Calculated properties

- Ba3Sc2O5F2 [I4mm]: HSE06 total magnetic moment per atom 0.00 Bohr magnetons per atom
- ordered Zr0.2Ti0.8N [I4/m]: PBEsol shear modulus G 181 GPa, Young's modulus (Y) 448 GPa
- KBa3Ir2Ta2O12 [Pn-3m]: PBEsol bulk modulus B 196 GPa
- ZrAs2 [Pnma]: r2SCAN calculated VBM–CBM gap 0.00 eV
- Mg9Zn2O10(OH)F [P21/m]: r2SCAN+rVV10 total magnetic moment per atom 0.00 Bohr magnetons per atom
- Ca4WO7 [P21]: HSE06 atomic volume 13.5 Å3/atom
- MnAs2O6 [P-31m], (0001) face, on: cation: r2SCAN+U energy of adsorption of H2O at a metal or metalloid ion site -1.22 eV, energy of adsorption of NH3 at a metal or metalloid ion site -1.39 eV, H2O adsorption energy minus NH3 adsorption energy on a metal/metalloid cation 0.17 eV
- Sr2HfTaO6 [P21/c], (100) face: r2SCAN E_vac − EF 2.90 eV
- ordered ZnSnAs0.5P1.5 [C2], (20-1) face: r2SCAN (remark: may be polar) γ_surf 0.94 J m-2
- W13Mo3S31 [R3m]: r2SCAN+rVV10 E_f -0.88 eV per atom
- SrLuMgGa2Se6F [P312]: HSE06 calculated direct band gap 3.08 eV
- TiGe3O6 [R3]: r2SCAN atomic volume 14.3 Å3/atom
- rock-salt SrTe [Fm-3m], (100) surface: r2SCAN γ_surf 0.33 J m-2
- RhIr2 [P63/mmc]: r2SCAN bulk modulus B 345 GPa
- Sc2Hf4Re9Al3 [R-3m]: r2SCAN E_f -0.50 eV per atom
- antiferrodistortive SrTiO3: HSEsol E_f -3.39 eV per atom; vs experiment: SrTiO3 (Pm-3m): formation enthalpy = -1672.4 kJ/mol (298 K)
- Ti3S4 [P63/m]: r2SCAN E_f -1.66 eV per atom
- Pt2Ga2Al [P-3m1], (01-11) surface, slab: large: RPBE RPBE ΔE_ads(*O) 0.62 eV, RPBE adsorption energy of CO -0.65 eV, relative adsorption energy Ead(O) − Ead(CO) at the RPBE level 1.26 eV
- ordered Cd0.75Zn0.25O [Pmn21]: r2SCAN r2SCAN high-frequency relative permittivity 6.89
- AgCu4I5 [I-4], H interstitial: r2SCAN, against HSE06's band edges donor depth below Ec 2.47 eV, acceptor charge transition level referenced to the VBM 1.05 eV, ionisation energy of the defect's deepest level with respect to the closer band edge 1.05 eV, formation energy of H_i⁺ at the VBM 1.47 eV
- La3Al [Pm-3m], compare: structure: PBEsol against the same structure relaxed again PBEsol energy above the lower-energy polymorph reported for this attempt 16 meV per atom
- NaNi34Zn23GaGe5 [Cmmm], (001) surface: RPBE (remark: on the NaNi4Zn2Ge side of (001), C next to Na and Ni, O to Na, Ni and Zn) final-state energy EFS for CO2 dissociation (adjacent fragments, RPBE) -0.52 eV
- NiPt8 [I4/mmm], neutral Ni monovacancy, nickel chemical potential at its upper limit: r2SCAN defect formation enthalpy ΔHf 1.04 eV
- Sc2WO6 [P2/c]: r2SCAN density ρ 6.27 g cm⁻³, energy above the convex hull of competing phases 6 meV per atom, cohesive energy of the solid 6.88 eV per atom